crystal	space group	case	functional	electronic density of states near the Fermi level (within about 0.4 eV) [states/eV per atom]
IrAgCu6	P4/mmm	neutral Cu vacancy (next to 2 Ag, 8 Cu and 2 Ir), 32-atom cell	HSE06	0.323